Hf2ZrAl3 [Cmmm, #65], in the unit cell of Hf2ZrIn3 / HSE06 / density of states within about 0.2 eV of the Fermi level 0.576 states/eV per atom
CuGeP2 [I-42d, #122], (001) in-plane biaxial strain of -1% / PBEsol / density of states within about 0.2 eV of the Fermi level 0.477 states/eV per atom / energy relative to the unstrained cell 1.082 meV/atom / mean in-plane stress, positive in tension -0.971 GPa
MoPt2-type VPt2 / PBEsol / density of states within about 0.2 eV of the Fermi level 0.677 states/eV per atom / mean Fermi velocity 4.701 10⁵ m/s
Ta2PtPd [Amm2, #38], in the unit cell of Zr2PtPd / r2SCAN / density of states within about 0.2 eV of the Fermi level 1.171 states/eV per atom / mean Fermi velocity 2.474 10⁵ m/s / Drude plasma energy (mean over directions) 3.834 eV / resistivity times mean free path, ρλ (mean over directions) 11.35 10⁻¹⁶ Ω m²
W2CoCu [Pmm2, #25], in the unit cell of W2CoPt / HSE06 / density of states within about 0.2 eV of the Fermi level 0.525 states/eV per atom / mean Fermi velocity 4.894 10⁵ m/s
Ca2AuMg [P4/mmm, #123] / WC / density of states within about 0.2 eV of the Fermi level 0.823 states/eV per atom / mean Fermi velocity 4.724 10⁵ m/s
Rh2Ga2Ge [P-3m1, #164], in the unit cell of Co2Ga2Ge / TM / density of states within about 0.2 eV of the Fermi level 0.344 states/eV per atom
Ti3Si5 [P-62m, #189], in the unit cell of Sc3Si5 / LDA / density of states within about 0.2 eV of the Fermi level 0.737 states/eV per atom
TaMo3 [P2/m, #10] / HSE06 / density of states within about 0.2 eV of the Fermi level 0.337 states/eV per atom / mean Fermi velocity 8.065 10⁵ m/s
ScPdAg [P63/mmc, #194] / SCAN / density of states within about 0.2 eV of the Fermi level 0.598 states/eV per atom
MnPt5 [Cmmm, #65], (010) in-plane biaxial strain of -1% / r²SCAN+rVV10 / density of states within about 0.2 eV of the Fermi level 0.753 states/eV per atom / spin polarisation near the Fermi level 21.48 % / largest spin moment on one atom 4.152 μB
Nd2PtPdP2 [P-6m2, #187], in the unit cell of La2PtPdP2 / PBEsol (remark: doubtful) / density of states within about 0.2 eV of the Fermi level 2.291 states/eV per atom
tetragonal germanium phosphide [I4mm, #107] / LDA / density of states within about 0.2 eV of the Fermi level 0.198 states/eV per atom / mean Fermi velocity 15.16 10⁵ m/s / Drude plasma energy (mean over directions) 8.278 eV / Drude plasma energy (in the basal plane) 9.859 eV / Drude plasma energy (along c) 3.344 eV / resistivity times mean free path, ρλ (mean over directions) 10.90 10⁻¹⁶ Ω m²
TiVCo2Sb2 [P-4m2, #115] / r2SCAN / density of states within about 0.2 eV of the Fermi level 0.419 states/eV per atom / spin polarisation near the Fermi level 98.73 % / largest spin moment on one atom 1.609 μB
MnRh [Pm-3m, #221] / HSEsol / density of states within about 0.2 eV of the Fermi level 0.703 states/eV per atom / spin polarisation near the Fermi level 46.71 % / largest spin moment on one atom 4.153 μB; vs observed: MnRh (tetragonal CuAu (L1_0) type, P4/mmm): ordered moment = 2.3 μB (for Mn, 77 K, neutron diffraction)
CdSnSe2 [P4/mmm, #123] / MS2 / density of states within about 0.2 eV of the Fermi level 0.179 states/eV per atom / mean Fermi velocity 7.448 10⁵ m/s
TiAu5 [Cmmm, #65], at a pressure of 10 GPa / LDA / density of states within about 0.2 eV of the Fermi level 0.811 states/eV per atom / spin polarisation near the Fermi level 14.50 % / largest spin moment on one atom 0.269 μB
BaCd4La [F-43m, #216], in the unit cell of BaMg4La / BEEF-vdW / density of states within about 0.2 eV of the Fermi level 0.854 states/eV per atom
BaHg [Pm-3m, #221] / PBEsol / density of states within about 0.2 eV of the Fermi level 0.682 states/eV per atom / mean Fermi velocity 6.854 10⁵ m/s / shear modulus (Hill average) 16.92 GPa / Young's modulus (Hill average) 42.58 GPa / elastic constant C11 47.99 GPa / elastic constant C12 20.07 GPa
HfSeTe [C2/m] / optB88-vdW / density of states within about 0.2 eV of the Fermi level 0.112 states/eV per atom
YCu4Zn2 [I4/mmm, #139] / PBEsol / density of states within about 0.2 eV of the Fermi level 0.462 states/eV per atom / shear modulus (Hill average) 44.37 GPa / Young's modulus (Hill average) 118.3 GPa / elastic constant C11 179.3 GPa / elastic constant C12 106.1 GPa / elastic constant C13 67.34 GPa
TiP-type zirconium monoarsenide [P63/mmc, #194], strained +1.8% in shear between [11-20] and [0001] / PBEsol / density of states within about 0.2 eV of the Fermi level 0.301 states/eV per atom / energy relative to the unstrained cell 2.436 meV/atom / shear stress 2.182 GPa
La2BiSb [P4/mmm, #123] / PBEsol / density of states within about 0.2 eV of the Fermi level 0.136 states/eV per atom / shear modulus (Hill average) 29.76 GPa / Young's modulus (Hill average) 75.65 GPa / elastic constant C11 92.93 GPa / elastic constant C12 58.48 GPa / elastic constant C13 13.29 GPa
Sb3Se2 [R-3m, #166], in the unit cell of Sb3Te2 / HSE06 / density of states within about 0.2 eV of the Fermi level 0.702 states/eV per atom